{"formula": "PtNiCu₃", "sg": "R3m, No. 160", "case": "+1% equibiaxial strain in (0001)", "xc": "GGA-PBEsol", "magnetization M [μB/atom]": 0.1}
{"formula": "CoCr₂O₅", "sg": "P2₁, No. 4", "xc": "r²SCAN", "magnetization M [μB/atom]": 0.0}